Calculated properties

V_O defect in the vicinity of the interface between a-Al2O3 and the (11-20) surface of ZnO, 5.3 Å into the amorphous Al2O3 from interface 1, at a site bonded to 3 Al / r²SCAN (remark: one site in one model; one charge is only metastable; not converged with the cell's size; the same calculation in HSE06 missed its lab check) / thermodynamic charge-state transition energy (+1/0) from the valence band top of ZnO: 1.83 eV